formula & symmetry & case & functional & remark & surface formation energy [J/m2] \\
\hline
Ti$_{3}$Ge$_{2}$ & P4/mbm & (100)-oriented surface, 10.1 Å film & MS0 & doubtful: it includes the strain energy of another functional's geometry & 2.4 \\
Sn$_{2}$Co$_{4}$YGe$_{4}$ & I$\bar{4}$2m & (001)-oriented surface, 4.2 Å film & SevenNet-l3i5 (machine-learned potential) & - & 0.9 \\
Ca$_{4}$Sb$_{2}$N & I4/mmm & (100)-oriented surface, 11.8 Å film & HSE06 & doubtful: it includes the strain energy of another functional's geometry & 0.7 \\
Ni$_{3}$Si$_{4}$ & R$\bar{3}$m & (10$\bar{1}$1)-oriented surface, 9.3 Å film & MACE-MPA-0 (machine-learned potential) & - & 1.3 \\
Sc$_{5}$GeTe$_{4}$ & I4/m & (100)-oriented surface, 18.2 Å film & r2SCAN & - & 0.8 \\
Mo$_{2}$TaTi & Cmcm & (110)-oriented surface, 10.3 Å film & EAM (force field) & - & 2.6 \\
AlPt$_{4}$Sc$_{2}$Si & Amm2 & (010)-oriented surface, 3.5 Å film & r2SCAN & - & 1.7 \\
Ag2CdGeSe3Te & Cm & (010) surface, 4.2 Å film & HSE06 & - & 0.4 \\
Mo$_{3}$N$_{2}$ & R$\bar{3}$c & (10$\bar{1}$1)-oriented surface, 6.2 Å film & r2SCAN & - & 2.1 \\
Ag$_{2}$Pd$_{6}$B & Fm$\bar{3}$m & (111)-oriented surface, 4.6 Å film & PBEsol & - & 1.5 \\
PdAu8 & I4/mmm & (110) surface, 6.1 Å film & HSE06 & doubtful: it includes the strain energy of another functional's geometry & 1.0 \\
SrIr2In2 & P4/nmm & (100) surface, 9.0 Å film & PBEsol & - & 0.9 \\
Sc$_{3}$AsTe & P2$_{1}$/m & (100)-oriented surface, 19.2 Å film & LDA & doubtful: it includes the strain energy of another functional's geometry & 1.2 \\
CuAuPd$_{4}$ & P4/mmm & (110)-oriented surface, 11.7 Å film & HSE06 & doubtful: it includes the strain energy of another functional's geometry & 1.4 \\
Pd$_{2}$MgSr & R$\bar{3}$m & (11$\bar{2}$0)-oriented surface, 6.8 Å film & r²SCAN+rVV10 & doubtful: it includes the strain energy of another functional's geometry & 1.1 \\
Zn$_{2}$YGe$_{2}$ & Cmcm & (001)-oriented surface, 7.9 Å film & r2SCAN & - & 1.0 \\
GaNiLa$_{2}$Si$_{2}$ & Imm2 & (010)-oriented surface, 6.3 Å film & r2SCAN & doubtful: it includes the strain energy of another functional's geometry & 1.4 \\
ordered Hf$_{0.25}$Ti$_{0.75}$Si & Pmc2$_{1}$ & (110)-oriented surface, 8.3 Å film & optB88-vdW & doubtful: it includes the strain energy of another functional's geometry & 2.4 \\
RbCl$_{3}$ & P$\bar{1}$ & (100)-oriented surface, 16.5 Å film & PET-OMat-S (machine-learned potential) & - & 0.1 \\
ZnCu$_{2}$Au & I$\bar{4}$m2 & (100)-oriented surface, 7.5 Å film & PBEsol & - & 1.5 \\
RuCr$_{8}$ & I4/mmm & (110)-oriented surface, 18.1 Å film & LDA & doubtful: it includes the strain energy of another functional's geometry & 4.0 \\
Ni$_{2}$Fe$_{7}$ & P$\bar{3}$m1 & (0001)-oriented surface, 7.3 Å film & EAM (force field) & - & 2.1 \\
Nb$_{2}$TiZr$_{2}$N$_{5}$ & I4mm & (110)-oriented surface, 6.6 Å film & HSE12s & doubtful: it includes the strain energy of another functional's geometry & 1.4 \\
Ag$_{3}$Au$_{2}$Mg$_{2}$ & C2/m & (100)-oriented surface, 8.8 Å film & r2SCAN & - & 1.1 \\
Sr2AsI & R-3m & (11-20) surface, 13.7 Å film & PBEsol & - & 0.7 \\
BiFeBa$_{2}$O$_{6}$ & Fm$\bar{3}$m & (110)-oriented surface, 5.8 Å film & HSE06 & not the ground state; doubtful: it includes the strain energy of another functional's geometry & 0.5 \\
PdZr$_{6}$Se$_{2}$ & P$\bar{6}$2m & (10$\bar{1}$0)-oriented surface, 6.4 Å film & PBEsol & - & 1.4 \\
InCuPd$_{2}$ & P3m1 & (11$\bar{2}$0)-oriented surface, 5.8 Å film & HISS & doubtful: it includes the strain energy of another functional's geometry & 0.9 \\
BaZnTiSe4 & P4/nbm & (100) surface, 12.2 Å film & HISS & doubtful: it includes the strain energy of another functional's geometry & 0.2 \\
KO & Cmce & (110)-oriented surface, 7.2 Å film & PBEsol & - & 0.4 \\
TlAuS$_{2}$ & P4/mbm & (100)-oriented surface, 14.8 Å film & HISS+SOC & doubtful: it includes the strain energy of another functional's geometry & 0.1 \\
D019 Ir$_{3}$Mo & - & (0001)-oriented surface, 6.6 Å film & r2SCAN & - & 2.7 \\